Computed values

At the LDA level, P substituting for Te in Y4As3Te in Pmmm (1 in 4) (remark: doubtful: it includes the strain energy of another functional's geometry) shows a substitutional energy of -0.65 eV.

According to r²SCAN, In5AlAs4Sb2 in Pm, monoclinic has a mean nearest-neighbour (NN) distance of arsenic for a coordination number of 4 of 2.653 Å.

At the PET-OMat-S (machine-learned potential) level, ordered In0.5Al1.5NAs in P3m1, trigonal shows a G_Hill of 38.60 GPa, a Young's modulus (Voigt–Reuss–Hill average) of 101.1 GPa, a single-crystal elastic constant C11 of 128.8 GPa, a single-crystal elastic constant C12 of 64.46 GPa, a single-crystal elastic constant C13 of 59.28 GPa and a single-crystal elastic constant C33 of 181.4 GPa.

According to BEEF-vdW, a Pd dopant on a Pt site (Pd(Pt)) in Sr6PtNi in P-31c, trigonal (1 in 4) has a N(E) within ~0.4 eV of EF of 0.689 states/eV per atom.

According to HSE06, a Zn dopant on an Al site (Zn(Al)) in YAlC in Cmcm, orthorhombic (1 in 12) has a substitutional energy of 0.78 eV.

At the PBEsol+D3 level, ordered Mg0.75Hg0.25Te0.5Se0.5 in Cmm2, orthorhombic shows an E_form of -0.77 eV/atom.

According to HSE06, a P dopant on a S site (P(S)) in ordered Rb1.5K0.5S in P-4m2, tetragonal (1 in 8) (remark: doubtful) has a computed largest eigenvalue gap in the neighborhood of the Fermi level of 1.354 eV.

According to GGA-PBEsol, HfPd4Al3 in R-3m, rhombohedral has an average volume per atom of 15.1 A^3/atom.

According to r²SCAN, a Cr dopant on a Fe site (Cr(Fe)) (next to 8 Fe) in D03 Fe3Al (1 in 24) (remark: doubtful) has a N(E) within ~0.4 eV of EF of 0.836 states/eV per atom, a spin polarization ratio near the Fermi energy of -56.84 %, a net magnetic moment of the simulation cell (spin only) of 52.96 μ_B and a maximum spin magnetic moment on a single atom of 2.773 μ_B.

At the r²SCAN level, HfTa2Ge2 in P4/mbm, tetragonal shows an average volume per atom of 17.1 A^3/atom.

At the SG4 level, the (10-10) surface of CdHgS2 in R-3m (4.7 Å film) shows a computed VBM–CBM gap of 0.00 eV.

According to r²SCAN+D3(BJ), US2Cl2 in R-3m, rhombohedral has a crystal density of 4.502 g/cc, an average nearest-neighbor distance of 2.518 Å and an average nearest-neighbor distance for sulfur atoms of 2.273 Å.

According to HSE06, neutral Ba on the In site (Ba(In)) (4-fold site) in BaAuIn3 in I4mm, tetragonal (25-atom cell) has a N(E) within ~0.4 eV of EF of 0.347 states/eV per atom.

At the r²SCAN level, Ba3SbClBr2 in P4/mmm, tetragonal shows an average volume per atom of 43.8 A^3/atom.

At the r²SCAN+rVV10 level, a neutral vacancy on the Mg sublattice (V(Mg)) in MgScPd6 in P4/mmm, tetragonal (32-atom cell, from the pure elements) shows a formation energy E_f of 3.26 eV.

At the vdW-DF2 level, a neutral vacancy on the Ru sublattice (V(Ru)) in SrRuZnP in P4/nmm, tetragonal (32-atom cell, from the pure elements) (remark: doubtful: it includes the strain energy of another functional's geometry) shows a formation energy E_f of 0.64 eV.

At the r²SCAN level, a freestanding sheet of ordered Hf0.8Zr0.2S0.2Te1.8 shows a WF of 4.87 eV.

At the PET-OMat-S (machine-learned potential) level, the (010) face of Pd5Ag in Cmmm, orthorhombic (11.7 Å film) shows a surface energy of 1.49 J m⁻².

At the r²SCAN level, the (100) face of TiFe2Al5 in I4/mmm, tetragonal (3.9 Å film) shows a WF of 4.32 eV.

At the HISS level, a neutral N interstitial (N(i)) in VHf2TaC4 in R-3m, rhombohedral (32-atom cell) shows a N(E) within ~0.4 eV of EF of 0.218 states/eV per atom.

At the GW (G0W0@r²SCAN) level, a freestanding sheet of Al2Si2P3Br3 in P31m, trigonal (3 layers) shows a computed minimum vertical band gap of 3.309 eV.

According to optB88-vdW, Hf2ZrC3 in I4/mmm, tetragonal (remark: doubtful: it includes the strain energy of another functional's geometry) has an E_form of -1.13 eV/atom.

At the HSE06 level, the (0001) face of Sc4HfAl2 in R-3m, rhombohedral (21.8 Å film) shows a computed VBM–CBM gap of 0.00 eV.

According to r²SCAN, Sr3CaFe4O12 in P4/mmm has a N(E) within ~0.4 eV of EF of 0.177 states/eV per atom, a spin polarization ratio near the Fermi energy of 4.55 % and a maximum spin magnetic moment on a single atom of 3.232 μ_B.